RPBE on rescaled r2SCAN geometries run on niobium arsenide (space group I41md, No. 109), freestanding (112) thin film (t = 1.81 nm), Nb-terminated upper face, dissimilar lower face, 16 atomic layers, I ∥ [1-10] at 300 K (remark: not checked against measurements; functionals differ widely on its moments) finished: ballistic conductance per unit width = 2.52 G₀/nm, specific ballistic conductance G_b/A = 0.107 ×10¹⁵ S/m², (G_bal/A)/(G_bal/A)_bulk = 1.77, conductivity normalised by its bulk value at the same constant τ = 0.435, percentage of ballistic conductance carried by majority-spin electrons = 53 %
optB88-vdW//rev-vdW-DF2 run on RuH2(PF3)3 adsorbed on RuAl(110) exposing both Al and Ru atoms (remark: the same calculation in rev-vdW-DF2 missed its lab check; some starts fell apart, so it may be short-lived) finished: formation energy (reference phases: Ru(s), HF(g), PH3(g), H2(g)) = -8.65 eV
HSE06 on r2SCAN geometries run on amorphous In-Ga-Zn oxide (In:Ga:Zn = 3:2:1), Ga atom (bonded to 4 O at 1.83 to 1.92 Å), defect-free, quenched sample 5 (remark: such values missed their lab check; a learned potential made the glass) finished: C_Q(⁷¹Ga) = 17.1 MHz
optB88-vdW//rev-vdW-DF2 run on the reaction Ni(CH2CHCH2)* → Ni(CH2CHCH)* + H* on Al-terminated NiAl(100) (remark: this method puts whole depositions too far uphill) finished: reaction energy with each species adsorbed separately = -0.12 eV